Simulation summary

compound; functional; remark; result
gas-phase ion-pair formation e⁻ + Nb(NtBu) → Nb⁻ + NtBu⁺ (rearranged) + e⁻; PBE0-D3(BJ)//ωB97X-D3(BJ); "not checked against measurements; an atom's spin-orbit lowering may be too small"; thermodynamic threshold energy at 0 K 10.52 eV
CH3C(C)CH* → CH3CCH* + C* on Al/Sc-terminated Al3Sc(111); rev-vdW-DF2; this method missed its lab check; activation energy from the adsorbed reactant 1.40 eV